Simulation summary

| formula | symmetry | system | method | remark | energy of formation [eV per atom] |
|---|---|---|---|---|---|
| Li4Cl3Br | Pm-3m | - | r2SCAN+D3(BJ) | - | -2.07 |
| BeCdSSe | Pmc21 | - | MS0 | - | -0.81 |
| PtAuAgIn | P42/mmc | - | r2SCAN+SOC | - | -0.22 |
| Y3ZrCo6Al2 | R3m | - | PET-OMat-S (machine-learned potential) | - | -0.33 |
| Ag2Zn2AlGaTe6 | P1 | - | r2SCAN | - | -0.43 |
| RuCu8 | I4/mmm | - | HSE06 | - | 0.16 |
| NbW3Mo2C3 | P3m1 | - | HSE06 | doubtful: it includes the strain energy of another functional's geometry | -0.13 |
| TaAsO5 | P4/n | - | rMS-RPBEl | - | -1.82 |
| NaLiCd2I6 | Cm | - | LDA | doubtful: it includes the strain energy of another functional's geometry | -1.09 |
| Pt2RhAl | P4/mmm | - | r2SCAN+rVV10 | - | -0.65 |
| Ca2Pd2Li | Immm | - | r2SCAN+D3(BJ)-ATM | - | -0.61 |
| Sc2LiCuO4 | R-3m | superlattice with 2/2 periodicity | SevenNet-0 (machine-learned potential) | - | -2.64 |